Crystal; System; Method; Remark; EB(Ga 2p3/2) (adsorbate-free surface E_vac = 0, calibrated to one experimental line) [eV]
bare β-Ga2O3(010); "surface Ga atom (bonded to 3 O, and to 2 F of the adsorbate; 0.1 Å above the adsorbate-free surface's top heavy atom) beside reacted MoF6 (split into F4Mo (on Ga and O) and 2 × F (on Ga)), coverage 0.73 per nm²"; HSE06 ΔSCF on r²SCAN+rVV10 geometries; "its lab check passed, but had no case like this; the surface is metastable, as it has a lower form; its calibration, in a metal, may not carry over; other products may be lower"; 1124.25
amorphous InGaZnO4 with 6.9 OH per nm²; "surface Ga atom (bonded to 4 O, and to N of the adsorbate; 1.1 Å below the adsorbate-free surface's top heavy atom) beside the adsorbed product of the step O-Ga(NMe2)2* + H2O → O-Ga(NMe2)(OH)* + HNMe2 (earlier: Ga(NMe2)3 monomer binds at O-H and loses NMe2 as HNMe2), coverage 0.86 per nm²"; r²SCAN ΔSCF on r²SCAN+rVV10 geometries; "its lab check passed, but had no case like this; one small patch, and a learned potential made the glass; the surface is metastable, as it has a lower form; its calibration, in a metal, may not carry over; the product may have lower forms"; 1122.00